Task: estimate the r²SCAN+rVV10 result for a 3-atom Sn cluster on θ-TaN(0001), with a full layer of NH in the places of the next N (unreacted with the surface) (remark: this method missed its lab check; the program warned about an electronic state; the slab's magnetism may be an artefact; an idealized termination).
Answer: total energy difference, heaped or upright configuration minus flat-lying configuration 0.24 eV

Task: estimate the RPBE-D3//r²SCAN+rVV10 result for GaMe3 adsorbed on β-Si3N4(10-10) with 4.5 NH2 and 4.5 NH per nm² (coverage 0.76 per nm², intact) (remark: not checked against measurements).
Answer: adsorption energy E_ads (negative = exothermic) -1.08 eV

Q: What does HSEsol give for the copper–germanium complex (Cu(i)–Ge(Si)) in α-quartz silicon(IV) oxide (in its lowest form at each charge) (remark: not checked against measurements)?
A: The lowest principal value of the defect elastic dipole, q = +1, Fermi energy at the valence-band maximum (expansion positive) is 0.7 eV, the median eigenvalue of Pij for q = +1 and EF = Ev (positive = lattice expansion) is 1.4 eV and the largest principal value of the elastic dipole tensor in charge state +1 with the Fermi level at the VBM (positive for lattice expansion) is 3.6 eV.

Q: What does harmonic transition-state theory on rev-vdW-DF2 give for the reaction SiCl* → Cl* + Si* on Ni-terminated δ-Ni2Si(100) (axes b < a < c) precovered with 3.8 SiCl per nm² (1.05 nm² cell) (remark: this method missed its lab check on clean surfaces' barriers)?
A: The log10 of the rate constant of the forward reaction in s⁻¹ at 200 °C is 5.9, the log10 of the rate constant of the forward reaction in s⁻¹ at 300 °C is 7.0, the log10 of the rate constant of the forward reaction in s⁻¹ at 400 °C is 7.9 and the lg(k_rev/s⁻¹) at 300 °C, site-normalised, unit coverages is 8.3.

Q: What does r²SCAN+rVV10 give for the reaction F* + SiF3* → SiF4 (ligand's removal by a reducing agent's fragment; following SiF4 → SiF3* + F*; the grafted Si is bonded to three W of the surface) on clean W(110) (1.13 nm² cell) (remark: the saddle covers only part of the step)?
A: The Bader net atomic charge on the reacting Si atom, transition state is 2.17 e.

Q: What does HISS give for Sb on N's site in wurtzite AlN (P63mc) (net spin 1 μB at charge +5 and 0 μB at charge +4, in a metastable form at charge +4) (remark: one charge is never the lowest (negative U); the spin is unsure; an unsure charge correction; one vibration describes it poorly; such barriers missed their lab check, and real ones can be far lower)?
A: The classical barrier for hole capture at charge state +4 (configuration-coordinate diagram) is 0.01 eV and the Marcus activation energy for hole capture by the defect in charge state +4 is 0.00 eV.

Q: What does r²SCAN with HSE06 band edges give for a boron atom occupying an oxygen lattice site in B-ditantalum pentoxide (on the 8f site with 2 Ta neighbours at a mean 1.92 Å, in the growth that favours it most, with chemical potentials relative to the elements of -0.82 eV for B and -3.95 eV for O) (remark: not checked against measurements)?
A: The E_f(q = +4, EF = E_VBM) is -10.44 eV, the E_f(q = +3, EF = E_VBM) is -7.56 eV, the E_f(q = +2, EF = E_VBM) is -2.93 eV, the E_f(q = +1, EF = E_VBM) is 0.48 eV, the E_f(q = 0, EF = E_VBM) is 4.45 eV and the E_f(q = -1, EF = E_VBM) is 8.54 eV.

Task: estimate the HISS result for a Ge vacancy near the interface of SiO2 on Si0.75Ge0.25(001) strained to Si (2.1 Å into the Si0.75Ge0.25 from interface 1, at a site bonded to 1 Ge + 3 Si) (remark: one site in one model; one charge is only metastable; the defect moves or rebonds away from this site; includes a wider rearrangement of the stack; its rebonding leaves an atom further out short of a bond; the same calculation in HSE06 missed its lab check).
Answer: -1/-2 CTL relative to the Si0.75Ge0.25 VBM 1.60 eV

Q: What does DFT (r2SCAN) give for a beryllium atom occupying an aluminum lattice site in RuAl (ruthenium monoaluminide) (Pm-3m) (rich limits set by the pure elements or spontaneous vacancies, ignoring other compounds) (remark: not checked against measurements)?
A: The dissolution energy of Be from bulk Be (Ru-rich) is 0.10 eV and the dissolution energy of Be from bulk Be (Al-rich) is 1.52 eV.

Task: estimate the DFT (r2SCAN) result for ZrC (zirconium(IV) carbide) (Fm-3m) (in tension along [100], other stresses relaxed) (remark: past the first instability in r2SCAN).
Answer: lateral strain in the [010] direction at 10% elongation -1.5 %, lateral strain in the [010] direction at 12.5% elongation -1.8 %, lateral strain in the [010] direction at 15% elongation -2.0 %, lateral strain in the [010] direction at 17.5% elongation -2.3 %, lateral strain in the [010] direction at 20% elongation -2.4 % and lateral strain in the [010] direction at 22.5% elongation -2.6 %

Q: What does RPBE//rev-vdW-DF2 give for the reaction Al(C2H5)(Cp)* → Al(C2H5)* + (Cp)* on Al-terminated D023-ZrAl3(110) (remark: this method puts whole depositions too far uphill)?
A: The energy change of the surface reaction, each species adsorbed on its own is -0.47 eV.

Q: What does PBEsol on r²SCAN geometries give for In on N's site in HfN (Fm-3m) (rich limits set by the pure elements or spontaneous vacancies, ignoring other compounds) (remark: not checked against measurements)?
A: The dissolution energy of In from bulk In (Hf-rich) is 7.63 eV and the dissolution energy of In from bulk In (N-rich) is 9.53 eV.

Q: What does DFT (r2SCAN) give for Sn-doped InAlP2 (P-4m2, 1.4×10²¹ cm⁻³, 12.5% of In sites substituted) (ordered alloy, periodic array of neutral dopants, at the undoped r2SCAN lattice, no spin-orbit coupling) (remark: not checked against measurements; the moment in the relaxation may come from a coarse k-mesh)?
A: The spin magnetic moment per dopant atom is 0.10 Bohr magnetons.

Task: estimate the optB88-vdW//rev-vdW-DF2 result for CH3OH adsorbed on the Ru(0001) surface with 1.3 preadsorbed Cp ligands per nm² (1.59 nm² cell) (remark: the same calculation in rev-vdW-DF2 missed its lab check on clean surfaces; the clean surface's cell may differ in width).
Answer: adsorption energy penalty vs. the clean surface (positive = weaker binding) 0.06 eV

Task: estimate the optB88-vdW//rev-vdW-DF2 result for Al(Me-amd) adsorbed on Al/Cu-terminated θ-CuAl2(101) (Me-amd: N,N'-dimethylacetamidinate) (remark: the same calculation in rev-vdW-DF2 missed its lab check).
Answer: formation energy w.r.t. Al(s) + CH4(g) + NH3(g) + H2(g) 2.53 eV

Task: estimate the hybrid DFT (HSE06) result for C_Ga near the Al2O3/GaN(0001) interface (1.3 Å into the GaN from interface 1, the Ga face, (0001), of GaN against Al2O3) (remark: one site in one model; a metastable level; includes a wider rearrangement of the stack; this method missed its lab check).
Answer: -2/-3 CTL relative to the GaN VBM 2.95 eV